{"formula": "Li14P2O3N6", "sg": "P-3", "xc": "r²SCAN", "highest LO frequency of the IR-active modes [cm⁻¹]": 1063}
{"formula": "B2Ca3Ni7", "sg": "R-3m, No. 166", "xc": "HSE06+SOC", "n_i(300 K) [cm⁻³]": 7e+20, "n_i(600 K) [cm⁻³]": 8e+20, "n_i(900 K) [cm⁻³]": 9.5e+20}
{"formula": "FO3SeY", "sg": "P2_1/m, No. 11", "case": "holes", "xc": "r2SCAN+SOC", "600 K Seebeck coefficient when doped to 1e+18 carriers per cubic centimeter [uV/K]": 753, "600 K Seebeck coefficient when doped to 1e+19 carriers per cubic centimeter [uV/K]": 555, "600 K Seebeck coefficient when doped to 1e+20 carriers per cubic centimeter [uV/K]": 357, "600 K Seebeck coefficient when doped to 1e+21 carriers per cubic centimeter [uV/K]": 166}
{"formula": "NaS2Tb", "sg": "R-3m, No. 166", "case": "temp. 300 K", "xc": "r²SCAN", "lattice thermal conductivity along the a axis [W/m-K]": 5.1, "LTC along the b-axis [W/m-K]": 5.1, "c-axis phonon thermal conductivity k_ph [W/m-K]": 2.2}
{"formula": "bromargyrite (AgBr)", "measured": "cohesive energy = 118.7 kcal/mol (298 K), density = 6.47 g/cm³ (face centered cubic)", "xc": "r²SCAN", "energy above the convex hull [meV atom⁻¹]": 0.0, "cohesive energy E_c [eV atom⁻¹]": 2.56, "volumetric mass density [g/cm3]": 6.44}
{"formula": "ThSi2-type Si2Y", "case": "temp. 300 K", "xc": "r²SCAN", "median phonon mean free path for heat conduction [nm]": 8.1, "median speed of heat-carrying phonons [km/s]": 2.9, "median relaxation time of heat-carrying phonons [ps]": 2.5}
{"formula": "spinel CdS4Y2", "sg": "Fd-3m, No. 227", "case": "temp. 600 K", "xc": "r2SCAN+rVV10", "phonon frequency below which 50% of the heat is carried for a grain size of 100 nm [cm⁻¹]": 47, "phonon frequency below which 90% of the heat is carried for a grain size of 100 nm [cm⁻¹]": 146}
{"formula": "Ca2Mo3O8", "sg": "P6_3mc, No. 186", "case": "temp. 300 K", "xc": "r2SCAN+U", "phonon thermal conductivity [W/m-K]": 6.7, "monoisotopic lattice thermal conductivity [W/m-K]": 6.8, "lattice thermal conductivity at a grain size of 100 nm [W/m-K]": 4.3, "lattice thermal diffusivity [mm²/s]": 2.9, "volumetric heat capacity at constant volume [MJ/(m³ K)]": 2.31, "heat-capacity-weighted anharmonic linewidth (% of frequency)": 1.6}
{"formula": "RbLuS2", "sg": "R-3m", "xc": "r2SCAN+rVV10", "average phonon frequency of the Rb atoms [cm⁻¹]": 87, "average phonon frequency of the Lu atoms [cm⁻¹]": 104, "average phonon frequency of the S atoms [cm⁻¹]": 231}
{"formula": "CuK2NbS4", "sg": "Fddd, No. 70", "xc": "r2SCAN+rVV10", "average phonon frequency of the K atoms [cm⁻¹]": 95, "average phonon frequency of the Cu atoms [cm⁻¹]": 134, "average phonon frequency of the Nb atoms [cm⁻¹]": 229, "average phonon frequency of the S atoms [cm⁻¹]": 232}
{"formula": "AlFeO6Sr2", "sg": "P4/mmm, No. 123", "xc": "r2SCAN+U", "per-axis rms displacement of Sr atoms from equilibrium at 0 K [Å]": 0.038, "per-axis rms displacement of Fe atoms from equilibrium at 0 K [Å]": 0.034, "per-axis rms displacement of Al atoms from equilibrium at 0 K [Å]": 0.045, "per-axis rms displacement of O atoms from equilibrium at 0 K [Å]": 0.057}
{"formula": "PbSr2", "sg": "Pnma, No. 62", "case": "electrons", "xc": "HSE06+SOC", "900 K Seebeck coefficient when doped to 1e+18 carriers per cubic centimeter [uV/K]": -137, "900 K Seebeck coefficient when doped to 1e+19 carriers per cubic centimeter [uV/K]": -181, "900 K Seebeck coefficient when doped to 1e+20 carriers per cubic centimeter [uV/K]": -184}
{"formula": "CaCo3O12V4", "sg": "P1, No. 1", "xc": "r2SCAN+U", "RMS atomic displacement (Ca, a axis, 298 K) [Å]": 0.085, "rms displacement of Ca along the b axis at 298 K [Å]": 0.087, "rms vibrational amplitude of calcium in the c direction at 298 K [Å]": 0.088, "RMS atomic displacement (Co, a axis, 298 K) [Å]": 0.111, "rms displacement of Co along the b axis at 298 K [Å]": 0.113, "rms vibrational amplitude of cobalt in the c direction at 298 K [Å]": 0.112}
{"formula": "MgZnS2", "sg": "Cm", "case": "electrons", "xc": "HSE06+SOC", "600 K Seebeck coefficient when doped to 1e+18 carriers per cubic centimeter [uV/K]": -399, "600 K Seebeck coefficient when doped to 1e+19 carriers per cubic centimeter [uV/K]": -209, "600 K Seebeck coefficient when doped to 1e+20 carriers per cubic centimeter [uV/K]": -69}
{"formula": "rhombohedral double perovskite Ba2BiO6Ta", "xc": "r²SCAN", "mean on-site force constant Φ_ii of Ba [N/m]": 87, "mean on-site force constant Φ_ii of Bi [N/m]": 186, "mean on-site force constant Φ_ii of Ta [N/m]": 428, "mean on-site force constant Φ_ii of O [N/m]": 138}
{"formula": "ISbSe", "sg": "Pnma, No. 62", "xc": "r2SCAN and r2SCAN+rVV10", "highest LO frequency of the IR-active modes [cm⁻¹]": 223}
{"formula": "Cr3H6KO14S2", "sg": "R-3m, No. 166", "xc": "r2SCAN+U", "rms vibrational amplitude of potassium in the c direction at 298 K [Å]": 0.090, "√⟨u_⊥c²⟩ of K at 298 K [Å]": 0.128, "rms vibrational amplitude of chromium in the c direction at 298 K [Å]": 0.077, "√⟨u_⊥c²⟩ of Cr at 298 K [Å]": 0.066, "rms vibrational amplitude of hydrogen in the c direction at 298 K [Å]": 0.179, "√⟨u_⊥c²⟩ of H at 298 K [Å]": 0.138}
{"formula": "AgF6TlZn", "sg": "P-31c, No. 163", "xc": "r²SCAN", "rms vibrational amplitude of thallium in the c direction at 298 K [Å]": 0.177, "√⟨u_⊥c²⟩ of Tl at 298 K [Å]": 0.116, "rms vibrational amplitude of silver in the c direction at 298 K [Å]": 0.136, "√⟨u_⊥c²⟩ of Ag at 298 K [Å]": 0.144, "rms vibrational amplitude of zinc in the c direction at 298 K [Å]": 0.158, "√⟨u_⊥c²⟩ of Zn at 298 K [Å]": 0.119}
{"formula": "AlCrO8Pt2", "sg": "Immm, No. 71", "case": "temp. 600 K", "xc": "r²SCAN", "phonon frequency below which 50% of the heat is carried for a grain size of 100 nm [cm⁻¹]": 131, "phonon frequency below which 90% of the heat is carried for a grain size of 100 nm [cm⁻¹]": 262}
{"formula": "Cs3GdO6Sb2", "sg": "P-3m1, No. 164", "case": "temp. 600 K", "xc": "r²SCAN", "median v_g (heat carriers, lowest-κ direction) [km/s]": 1.3, "median τ of heat-carrying phonons along the direction of lowest κ [ps]": 8.1}
{"formula": "AgAs2Ga3Se2", "sg": "P-4m2, No. 115", "xc": "r2SCAN+SOC", "remark": "The undoped crystal's own electrons and holes change the coefficient by 10 μV/K or more up to 10¹⁸ per cm³ at 600 K and up to 10¹⁹ at 900 K, and the second set's often at heavier doping and lower temperature too. Those values, of which some even have their sign reversed, hang on the gap, and on giving electrons and holes the same relaxation time. r2SCAN usually makes a gap too narrow. HSE06 gives these bands a gap of 0.87 eV", "S (undoped, τ ∝ 1/DOS, 300 K) [uV/K]": -645, "S (undoped, τ ∝ 1/DOS, 600 K) [uV/K]": -299, "S (undoped, τ ∝ 1/DOS, 900 K) [uV/K]": -186}
{"formula": "GdNbO6Sr2", "sg": "P2_1/c, No. 14", "xc": "r²SCAN", "maximum phonon frequency [cm⁻¹]": 770, "mean phonon frequency [cm⁻¹]": 290, "Debye temperature θ_D from the average phonon frequency [K]": 556, "largest gap in the vibrational density of states (VDOS) [cm⁻¹]": 140, "zero-point vibrational energy (ZPVE) [meV atom⁻¹]": 53.9, "specific heat c_v at 298 K [kJ/(kg K)]": 0.396}
{"formula": "CaCuSb", "sg": "P6_3/mmc, No. 194", "xc": "r2SCAN+SOC", "remark": "The undoped crystal's own electrons and holes change the coefficient by 10 μV/K or more up to 10¹⁹ per cm³ at 300 K, up to 10²⁰ at 600 K and up to 10²⁰ at 900 K, and the second set's often at heavier doping and lower temperature too. Those values, of which some even have their sign reversed, hang on the overlap, and on giving electrons and holes the same relaxation time. r2SCAN can close a real gap. HSE06 gives these bands a gap of 0.11 eV", "S (undoped, τ ∝ 1/DOS, 300 K) [uV/K]": 53, "S (undoped, τ ∝ 1/DOS, 600 K) [uV/K]": 37, "S (undoped, τ ∝ 1/DOS, 900 K) [uV/K]": 40}
{"formula": "Al12W", "sg": "Im-3, No. 204", "xc": "PBEsol+SOC", "relative increase in electrical resistivity with temperature at 300 K [% per K]": 0.40, "electrical resistivity at 77 K [μΩ-cm]": 2.6, "300 K resistivity of a 8 nm line along the most conductive of the three axes [μΩ-cm]": 56, "current-weighted average electron MFP ⟨ℓ⟩ at 300 K [nm]": 10, "Drude scattering time τ at 300 K [fs]": 15, "electron thermal conductivity k_e at 300 K (WF law) [W/m-K]": 28}
{"formula": "GaZn15", "sg": "P-6m2, No. 187", "xc": "r²SCAN", "relative increase in electrical resistivity with temperature at 300 K [% per K]": 0.34, "electrical resistivity at 77 K [μΩ-cm]": 2.7, "300 K resistivity of a 8 nm line along the most conductive of the three axes [μΩ-cm]": 23, "current-weighted average electron MFP ⟨ℓ⟩ at 300 K [nm]": 9.9, "Drude scattering time τ at 300 K [fs]": 6.2, "electron thermal conductivity k_e at 300 K (WF law) [W/m-K]": 59}
{"formula": "Ba2O6SeSr", "sg": "Fm-3m, No. 225", "xc": "r²SCAN", "NN Se–O separation [Å]": 1.81, "NN Sr–O separation [Å]": 2.38, "NN Ba–O separation [Å]": 2.98}
{"formula": "Cr4MnSe8Zn", "sg": "F-43m, No. 216", "case": "temp. 600 K", "xc": "r²SCAN", "phonon thermal conductivity [W/m-K]": 5.2, "monoisotopic lattice thermal conductivity [W/m-K]": 5.3, "lattice thermal conductivity at a grain size of 100 nm [W/m-K]": 3.0, "lattice thermal diffusivity [mm²/s]": 2.7, "volumetric heat capacity at constant volume [MJ/(m³ K)]": 1.92, "heat-capacity-weighted anharmonic linewidth (% of frequency)": 1.6}
{"formula": "tetragonal BaC2", "sg": "I4/mmm", "case": "holes", "xc": "HSE06+SOC", "600 K Seebeck coefficient when doped to 1e+18 carriers per cubic centimeter [uV/K]": 854, "600 K Seebeck coefficient when doped to 1e+19 carriers per cubic centimeter [uV/K]": 656, "600 K Seebeck coefficient when doped to 1e+20 carriers per cubic centimeter [uV/K]": 457, "600 K Seebeck coefficient when doped to 1e+21 carriers per cubic centimeter [uV/K]": 256}
{"formula": "ZnAlPS", "sg": "R3m", "case": "electrons", "xc": "HSE06+SOC", "600 K Seebeck coefficient when doped to 1e+18 carriers per cubic centimeter [uV/K]": -566, "600 K Seebeck coefficient when doped to 1e+19 carriers per cubic centimeter [uV/K]": -369, "600 K Seebeck coefficient when doped to 1e+20 carriers per cubic centimeter [uV/K]": -185, "600 K Seebeck coefficient when doped to 1e+21 carriers per cubic centimeter [uV/K]": -63}
{"formula": "rhombohedral NaNbO3", "sg": "R3c, No. 161", "case": "electrons", "xc": "r2SCAN+SOC", "600 K Seebeck coefficient when doped to 1e+18 carriers per cubic centimeter [uV/K]": -746, "600 K Seebeck coefficient when doped to 1e+19 carriers per cubic centimeter [uV/K]": -548, "600 K Seebeck coefficient when doped to 1e+20 carriers per cubic centimeter [uV/K]": -354, "600 K Seebeck coefficient when doped to 1e+21 carriers per cubic centimeter [uV/K]": -180}
{"formula": "Se3Sn", "sg": "P2_1/m, No. 11", "case": "temp. 300 K", "xc": "r2SCAN+rVV10", "grain-interior phonon thermal conductivity parallel to a at 100 nm grain size [W/m-K]": 0.89, "intragranular κ_lat along the b axis (grain size 100 nm) [W/m-K]": 0.99, "lattice thermal conductivity along the c axis within a single 100 nm grain [W/m-K]": 0.59}
{"formula": "AgBiO8W2", "sg": "I-4, No. 82", "xc": "r²SCAN", "centre of the most intense infrared absorption band [cm⁻¹]": 732, "integrated IR intensity (strongest peak) [km/mol]": 4023, "total intensity of the IR-active modes [km/mol]": 11694, "highest LO frequency of the IR-active modes [cm⁻¹]": 874}